DFT results

an O vacancy with 2 N in place of 2 O beside it near the interface of amorphous HfO2 on amorphous In3GaZn2O8, 0.5 Å into the amorphous In3GaZn2O8 from interface 1
functional: r2SCAN
remark: one site in one model; a metastable level in HSE06; the glass itself may hold the carrier; the same calculation in HSE06 missed its lab check
(+1/0) charge transition level above the a-In3GaZn2O8 VBM: 0.57 eV

oxygen vacancy (V_O) close to the interface between amorphous Al2O3 and amorphous In3GaZn2O8, at a depth of 2.0 Å in amorphous Al2O3 from interface 1, with 2 Al and 1 In nearest neighbors
functional: TASK
remark: one site in one model; a nearby site is lower; a lower state of another sort isn't counted; includes a wider rearrangement of the stack; not converged with the cell's size; a lower structure may be missing; the same calculation in HSE06 missed its lab check
(+2/0) charge transition level above the a-In3GaZn2O8 VBM: 1.79 eV